## Hg1 Pt1 Sc2 Sn2 (P-4m2)
HSE results
calculated smallest direct band-gap energy Eg,dir: 0.34 eV
crystal density: 8.79 g/cm³
signed distance to the hull of all other phases (positive above): -58 meV/atom

## RhZn (Pm-3m)
GGA-PBE results
G: 74 GPa
modulus of elasticity in tension: 194 GPa

## Mn1 Ni5 O8 (C2/m)
r2SCAN+U results
average volume per atom: 9.9 Å3/atom

## Au1 Li3 O3 (C2/m)
HSE results
calculated band gap: 3.11 eV